DFT results

With HSE06 + SOC, we obtain for the interface of In0.125Al0.875As0.6875P0.3125 with Ga0.4375Al0.5625As, strained to GaP0.875Sb0.125 (001) a CBO (Ga0.4375Al0.5625As relative to In0.125Al0.875As0.6875P0.3125) of 0.256 eV, a VBO (In0.125Al0.875As0.6875P0.3125 relative to Ga0.4375Al0.5625As) of -0.313 eV, a theoretical band gap of In0.125Al0.875As0.6875P0.3125 of 1.79 eV and a theoretical band gap of Ga0.4375Al0.5625As of 1.74 eV.
Calculations on the interface of GaAs with Al0.75In0.25P, strained to GaAs (001) with HSE06 + SOC yield a CBO (Al0.75In0.25P relative to GaAs) of -0.0796 eV, a VBO (GaAs relative to Al0.75In0.25P) of 0.824 eV, a theoretical band gap of GaAs of 1.30 eV and a theoretical band gap of Al0.75In0.25P of 2.05 eV.